First-principles data

additional C atom in a-WN, one amorphous cell, energetically most favourable site, W 2.05 Å, W 2.07 Å, W 2.09 Å, W 2.16 Å, W 2.22 Å nearby, zero-point energy excluded; RPBE on rescaled r²SCAN geometries (remark: not checked against measurements; a most stable site has a host atom moved to another place, and a lower one may have been missed; a learned potential made the glass); solution energy per atom at the lowest-energy site, referenced to diamond: 0.10 eV